- cubic ceria, Cd atom occupying a Ce lattice site: DD-RSH-CAM (remark: this charge state isn't settled) closest cadmium–oxygen distance, charge state +4 2.21 Å, Cd displacement from the ideal lattice site, charge state +4 0.53 Å, closest cadmium–oxygen distance, charge state +1 2.20 Å, Cd displacement from the ideal lattice site, charge state +1 0.47 Å, closest cadmium–oxygen distance, charge state 0 2.16 Å, Cd displacement from the ideal lattice site, charge state 0 0.35 Å
- tungsten trioxide (space group No. 14), Cd atom occupying a W lattice site: HSE06 closest cadmium–oxygen distance, charge state +1 2.13 Å, Cd displacement from the ideal lattice site, charge state +1 0.36 Å, closest cadmium–oxygen distance, charge state 0 2.10 Å, Cd displacement from the ideal lattice site, charge state 0 0.25 Å, closest cadmium–oxygen distance, charge state -4 2.14 Å, Cd displacement from the ideal lattice site, charge state -4 0.10 Å